First-principles data

DFT-LDA predicts that NiSrBr6 (R-3m, rhombohedral) (remark: doubtful: it relaxed to a cell whose proportions differ from the given one's by over 8%) has an E_f of -1.23 eV atom⁻¹.
AM05 predicts that NiCuSb (P4/nmm, tetragonal) has an E_f of -0.15 eV atom⁻¹.
rVV10 gives Sb4S4I3Cl (Cm, monoclinic) an E_f of -0.55 eV atom⁻¹.
hybrid DFT (HSE06) gives Rh2Cu (I4/mmm, tetragonal) an E_f of 0.08 eV atom⁻¹.
AM05 gives LaHgSi (I41md) (remark: doubtful: it includes the strain energy of another functional's geometry) an E_f of -0.58 eV atom⁻¹.
hybrid DFT (HSE06) predicts that SnGa2Sr3Ge (Imm2, orthorhombic) has an E_f of -0.63 eV atom⁻¹.
DFT-LDA predicts that ZrRaO3 (Pm-3m, cubic) has an E_f of -3.65 eV atom⁻¹.
PBEsol+SOC gives RuMoTaW (P4mm, tetragonal) (remark: doubtful: it includes the strain energy of another functional's geometry) an E_f of -0.08 eV atom⁻¹.
SevenNet-l3i5 (machine-learned potential) gives IrTaGe (F-43m, cubic) an E_f of -0.56 eV atom⁻¹.
DFT (PBEsol) predicts that SnB2TiSe6 (R-3, rhombohedral) has an E_f of -0.32 eV atom⁻¹.
DFT (PBEsol) gives aluminum nitride (AlN) (P42/mnm, tetragonal) an E_f of -1.48 eV atom⁻¹. In experiments on AlN (wurtzite, P63mc), the formation enthalpy is -318.4 kJ/mol (300 K).
WC gives LuNbO4 (P2/c) (remark: doubtful: it includes the strain energy of another functional's geometry) an E_f of -3.37 eV atom⁻¹.
PET-OMat-S (machine-learned potential) gives AlTa8 (I4/mmm, tetragonal) an E_f of -0.04 eV atom⁻¹.
AM05 predicts that Mo3TaTi2 (Cmmm, orthorhombic) has an E_f of -0.08 eV atom⁻¹.
vdW-DF2 predicts that SrGeS2 (R-3m, rhombohedral) has an E_f of -1.38 eV atom⁻¹.
MS-PBEl predicts that Ga2NbTa2 (P4/mbm, tetragonal) has an E_f of -0.34 eV atom⁻¹.
DFT (PBEsol) predicts that MoCoTi (Imma, orthorhombic) has an E_f of -0.12 eV atom⁻¹.
rMS-RPBEl gives tin disulfide (SnS2) (Pbcn, orthorhombic) an E_f of -0.11 eV atom⁻¹. Experiment gives SnS2 (berndtite, P-3m1) a formation enthalpy of -40 kcal/mol.
DFT (PBEsol) gives InGa3S2Se4 (Cm) an E_f of -0.55 eV atom⁻¹.
hybrid DFT (HSE06) gives SnNiPdZr (F-43m, cubic) an E_f of -0.73 eV atom⁻¹.
RPA@r²SCAN gives AlAgIrZr (F-43m, cubic) (remark: doubtful: it includes the strain energy of another functional's geometry) an E_f of -0.53 eV atom⁻¹.
DFT (PBEsol) predicts that Ta3C2 (R-3c) has an E_f of -0.65 eV atom⁻¹.
DFT (PBEsol) gives HfMgF6 (R-3, rhombohedral) an E_f of -3.71 eV atom⁻¹.
DFT (r2SCAN) gives strontium digallide (SrGa2) (P6/mmm, hexagonal) an E_f of -0.61 eV atom⁻¹.
revTPSS gives Al2RhRu2Ta (P4mm, tetragonal) an E_f of -0.69 eV atom⁻¹.
DFT-LDA predicts that Al2Ni3Y (Cmmm, orthorhombic) (remark: doubtful: it includes the strain energy of another functional's geometry) has an E_f of -0.60 eV atom⁻¹.
SCAN+rVV10 predicts that GaAl3C2O2 (Fmm2, orthorhombic) has an E_f of -1.31 eV atom⁻¹.
DFT-LDA gives Au2SrGeS2Se2 (C2, monoclinic) (remark: doubtful: it includes the strain energy of another functional's geometry) an E_f of -0.65 eV atom⁻¹.
DFT-LDA predicts that TaSrF7 (P21/m, monoclinic) (remark: doubtful: it includes the strain energy of another functional's geometry) has an E_f of -3.77 eV atom⁻¹.
WC predicts that Al3BP3As (Pmm2, orthorhombic) (remark: doubtful: it includes the strain energy of another functional's geometry) has an E_f of -0.38 eV atom⁻¹.
DFT (r2SCAN) gives HgSn3Pb2Se6 (Cm, monoclinic) an E_f of -0.45 eV atom⁻¹.
DFT (PBEsol) gives silver bismuth tungstate (AgBiW2O8) (I-4, tetragonal) an E_f of -1.74 eV atom⁻¹.